C2H12F6N6Ti (space group C2/m)
functional: GLLB-SC
calculated minimum direct band gap: 4.550 eV

Al6AsIn2PSb6 (space group Cm)
functional: SOGGA11-X
calculated minimum direct band gap: 2.288 eV

Al3InS4 (space group P63mc), +3% biaxial strain in the (0001) plane, other dimensions held
functional: r2SCAN+D3(BJ)
calculated minimum direct band gap: 2.156 eV

LiScO2 (space group R-3m)
functional: HSE06
calculated minimum direct band gap: 5.418 eV
hole eff. mass (directional harmonic avg.): 1.115 m₀

AgAlSe2 (space group P3m1)
functional: HSE06
calculated minimum direct band gap: 2.038 eV
hole eff. mass (directional harmonic avg.): 0.496 m₀
experiment: AgAlSe2 (chalcopyrite, I-42d): band gap 2.55 eV

MgNa2Se4Si (space group I-42m)
functional: CAM-B3LYP
calculated minimum direct band gap: 5.580 eV

N2SrZr (space group R-3m)
functional: evGW0@r2SCAN
calculated minimum direct band gap: 1.404 eV

Ba2BiO9ScTi2 (space group Cmmm)
functional: HSE06
calculated minimum direct band gap: 3.811 eV

Pb2La2ZnW2O12 (space group R-3)
functional: HSE06
calculated minimum direct band gap: 3.959 eV

B2InN4Sc (space group P3m1)
functional: GW (G0W0 from r2SCAN)
calculated minimum direct band gap: 2.262 eV
median energy of optical transitions: 7.675 eV

C7H8O2Te (space group P-1), +1.5% uniaxial strain along [010], other dimensions held
functional: r2SCAN+rVV10
calculated minimum direct band gap: 2.223 eV

BiI6InRb2 (space group R3)
functional: HSE06
calculated minimum direct band gap: 1.671 eV

GaO4V (space group Pnc2)
functional: r²SCAN
calculated minimum direct band gap: 2.318 eV

As2S3 (space group P21/m)
functional: HSE06
calculated minimum direct band gap: 1.440 eV
experiment: As2S3 (phase not stated): smallest direct gap 2.9 eV (single crystal, 10 K, strong direct-transition edge, optical absorption)

PbCd4Se5 (space group I-4)
functional: PBEsol
calculated minimum direct band gap: 1.617 eV

Cd4Mg3Se7 (space group R3m), on the lattice of Mg3Zn4Se7
functional: PBEsol
calculated minimum direct band gap: 1.108 eV

Na2NbO4Tl (space group I-42m), -1% biaxial strain in the (110) plane
functional: mBJ
calculated minimum direct band gap: 4.970 eV

O2Se (space group Pmc21), at 2 GPa
functional: PBEsol
calculated minimum direct band gap: 4.072 eV

AsBBaS4 (space group C2/m)
functional: HSE06
calculated minimum direct band gap: 3.245 eV

P2-type CoNaO2, +3% shear strain between [1-100] and [0001]
functional: HSE06
remark: doubtful: two programs disagree under PBEsol
calculated minimum direct band gap: 4.170 eV

As2Mg (space group Cmce)
functional: HSE06
calculated minimum direct band gap: 0.476 eV

Pt2SSe5Ti (space group Cm)
functional: LDA
calculated minimum direct band gap: 0.441 eV

Lu2MoWN6 (space group R3)
functional: DD-r2SCANH
calculated minimum direct band gap: 2.294 eV
median energy of optical transitions: 4.510 eV

C3In3Lu (space group P63/mmc)
functional: HISS
calculated minimum direct band gap: 1.525 eV